Calculated properties

We ran PBE on TiHgN₂ in P3m1 and found that its V/N is 15 Å³ per atom.